According to RPBE//rev-vdW-DF2, CH3* → CH2* + H* on the Si-terminated TaSi2(10-12) surface (remark: not checked against measurements; the surface itself rearranges) has a reaction energy (each species adsorbed separately) of 0.36 eV.